film of tetragonal CuAlS2(110) on monoclinic ScTaO4(110) by r2SCAN+rVV10 with HSE06 band edges -> E_v(film) - E_v(substrate) 2.75 eV, E_c(film) - E_c(substrate) 0.10 eV
I41/amd YSi2(001) on C2/m Gd3BiO3(100) by r2SCAN+rVV10 (remark: this method failed a lab check: work of separation) -> interfacial work of separation 1.42 J m-2
Fm-3m BaF2(111) on Im-3m Ta(110) by r2SCAN+rVV10 (remark: an idealized interface; this method failed its lab check) -> inverse interface capacitance with both electronic and lattice screening -1.4 m²/F, excess equivalent oxide thickness Δt_eq with ions relaxed in the field -0.5 Å
hexagonal WN(10-10) on top of tetragonal HgCdTe2(001) [zincblende (100)] by r2SCAN+rVV10 -> shortest film–substrate distance 3.42 Å, interfacial dipole shift 0.09 eV
monoclinic Ta2O5(100) on top of hexagonal MoN(11-20) by r2SCAN+rVV10 (remark: an idealized interface; this method failed its lab check) -> clamped-ion interfacial 1/C -0.3 m²/F, ΔEOT in the optical (ion-clamped) limit -0.1 Å
AlAs0.6875Sb0.3125/GaAs0.9375Sb0.0625 heterostructure grown on In0.25Ga0.75As(001) by HSE06 with spin–orbit coupling -> E_c(second layer) - E_c(first layer) -0.369 eV, E_v(first layer) - E_v(second layer) -0.213 eV, calculated band gap of the first layer 1.504 eV, calculated band gap of the second layer 0.922 eV
orthorhombic CaCl2(010) on top of tetragonal CuGaS2(110) by r2SCAN+rVV10 -> interfacial work of separation 0.41 J m-2, shortest film–substrate distance 2.28 Å, interfacial dipole shift -0.07 eV
diamond(001)–Re2P interface by r2SCAN with HSE06 band edges (remark: this method failed its lab check) -> Schottky barrier height for electrons 4.37 eV, Schottky barrier height for holes 0.93 eV
Pm-3m ScAl3(110) on R-3m SmSI(0001) by r2SCAN+rVV10 -> shortest film–substrate distance 3.24 Å, interfacial dipole shift -0.31 eV
film of orthorhombic YF3(010) on cubic K2Se(110) by r2SCAN+rVV10 with HSE06 band edges -> E_v(film) - E_v(substrate) -5.41 eV, E_c(film) - E_c(substrate) 1.95 eV
C2/c Y2GeO5(20-1) on R-3m YOF(0001) by r2SCAN+rVV10 with HSE06 band edges -> E_v(film) - E_v(substrate) 0.10 eV, E_c(film) - E_c(substrate) -0.69 eV
YSi on AlN(000-1) by DFT (r2SCAN) -> interface energy E_int 1.96 J m-2